Calculated properties

Formula; Symmetry; Functional; Result
Rb2Tl2SnBr6; C2/m; HSE06 hybrid DFT; calculated E_gap 3.2 eV
K2TiSe3; C2/c; r2SCAN+rVV10; "K 3p orbital occupancy per atom 6.0; K 3p-band center vs. VBM (occupied states) -13.65 eV; Ti 3d orbital occupancy per atom 2.7; Ti 3d-band center vs. VBM (occupied states) -2.18 eV; Se 4p orbital occupancy per atom 4.9; Se 4p-band center vs. VBM (occupied states) -1.92 eV"
EuIBr; No. 62; r2SCAN+rVV10; "E(VB) − E(VB−1) in the spin channel of the valence-band maximum 0.00 eV; energy spacing ΔE between the α- and β-spin valence-band tops 2.43 eV"
La₃MnC₃; No. 63; r2SCAN meta-GGA; total magnetic moment per atom 0.0 μ_B/atom